First-principles data

α-cristobalite SiO2(101) with 4.9 Q³ silanols/nm², C atom (in C7H12NOZr; bonded to H, 2 C and Zr; one of 5 alike) of the adsorbed product of the step O-Zr(C5H5)(NMe2)2* + H2O → O-Zr(C5H5)(NMe2)(OH)* + HNMe2 (earlier: ZrCp(NMe2)3 binds at O-H and loses NMe2 as HNMe2), surface coverage 0.61 nm⁻²
functional: HSE06 ΔSCF on r2SCAN+rVV10 geometries
remark: its lab check passed, but had no case like this; the product may have lower forms
carbon 1s ionisation energy referred to the adsorbate-free surface's vacuum level after calibration against a single measured line: 290.33 eV

Ge–Ge bond rupture on HF2⁻ attack in aqueous medium (germanium represented by the cluster GeH(GeH3)2–GeH3), explicit solvation by 3 further H2O, 1 mol dm⁻³ etchant, direct mechanism involving no adduct, as an alternative to the lowest route found
functional: r2SCAN-D4/SMD//B3LYP-D4
remark: this method missed its lab check; rough, as a constrained structure stands in for a saddle; ωB97M-V's barriers for Ge and SiGe are far above those from measured etch rates
Gibbs free energy of activation ΔG‡ at 25 °C for the greatest climb from the reactants or any previously reached minimum: 156.8 kJ/mol

cubic AlIr (Pm-3m, No. 221), freestanding 0.21-nm-thick (110)-oriented thin film, 1 ML, T = 300 K, I ∥ [001]
functional: r2SCAN
remark: not checked against measurements; magnetic here, unlike the bulk, perhaps spuriously
ballistic conductance per unit width for a Fermi level shift of -0.2 eV: 3.97 G₀/nm
ballistic conductance per unit width for a Fermi level shift of -0.1 eV: 3.96 G₀/nm
ballistic conductance per unit width for a Fermi level shift of +0.1 eV: 3.86 G₀/nm
ballistic conductance per unit width for a Fermi level shift of +0.2 eV: 3.78 G₀/nm

electron-induced heterolytic cleavage of gas-phase RhO into the Rh cation and the O anion
functional: r2SCAN-D4//ωB97X-D3(BJ)
remark: not checked against measurements; an atom's spin-orbit lowering may be too small
reaction threshold energy from thermochemistry at 0 K: 10.62 eV

Al5 cluster adsorbed on the bare (100) surface of distorted cubic TaN, minimum-energy piled-up or vertical arrangement
functional: PBEsol
remark: a soft, vacancy-free slab, unlike the real crystal
shortest intracluster Al–Al distance: 2.58 Å
shortest bond length to surface N: 1.98 Å
Q_Bader of the cluster: 2.01 e
μ_spin(cluster), Hirshfeld: 0.0 Bohr magnetons
adhesion energy from a single-point free-cluster reference at the supported geometry (positive if bound): 8.90 eV

H atom adsorbed on the Cu(111) surface
functional: r2SCAN+rVV10//rev-vdW-DF2
remark: the same calculation in rev-vdW-DF2 missed its lab check
formation energy w.r.t. H2 gas: -0.36 eV

diamond cubic Si (Fd-3m), Pt on Si's site, net spin 0 μB at charge +2 and 1 μB at charge +1
functional: r2SCAN
remark: one charge would lose its carrier to a band; such values missed their lab check
lattice relaxation energy in charge state +2, starting from the relaxed structure of charge state +1: 0.09 eV
dimensionless Huang–Rhys coupling constant S for the defect relaxing in charge state +2 from its charge +1 geometry: 6.1
ħΩ (charge +2, +2/+1 configuration coordinate): 15 meV
lattice relaxation energy in charge state +1, starting from the relaxed structure of charge state +2: 0.04 eV
dimensionless Huang–Rhys coupling constant S for the defect relaxing in charge state +1 from its charge +2 geometry: 2.4
ħΩ (charge +1, +2/+1 configuration coordinate): 16 meV

orthorhombic titanium disilicide (Cmcm, No. 63), Co atom occupying a Si lattice site (CoSi), Wyckoff 4c site of Si, shortest interatomic distance 2.38 Å (to Si)
functional: r2SCAN + defect scattering theory
remark: not checked against measurements; the functionals differ widely
Δρ_0,avg/c in the dilute limit: 35.2 μΩ cm per at.%
specific residual resistivity along the a axis (dilute limit): 24.4 μΩ cm per at.%
b-axis residual resistivity per atomic percent in the dilute limit: 59.2 μΩ cm per at.%
dilute-limit defect resistivity per at.% for current along c: 21.9 μΩ cm per at.%